DFT results

Formula & System & Theory & BE relative to the VBM [eV] & XPS chemical shift [eV] & Initial-state contribution to the core-level shift [eV] & Screening correction to the initial-state core-level shift [eV] \\
\hline
rock-salt BaO & Ba 3d, reference: barium, in space group 229 & r2SCAN & 778.37 & -2.13 & -3.84 & 1.71 \\